Computed values

An S atom (bonded to 3 Co of the surface) of reacted H2S (split into S (on Co) and 2 × H (on Co)) on bare Co(0001) (coverage 1.19 per nm²) was studied in r²SCAN ΔSCF on r²SCAN+rVV10 geometries (remark: not checked against measurements; other products may be lower), where its E$_{B}$(S 2p3/2) + Φ(adsorbate-free surface) − E$_{B}$(S 2p3/2 of S bonded to 2 H in gas-phase H$_{2}$S) equals -4.38 eV, its initial-state S 2p3/2 binding energy shift (vs. S bound to 2 H in gaseous H$_{2}$S, work function of the adsorbate-free surface added) equals 0.38 eV and its final-state (FS) term of the S 2p3/2 CLS (ref. S bound to 2 H in H$_{2}$S gas, adsorbate-free surface WF added) equals -4.76 eV.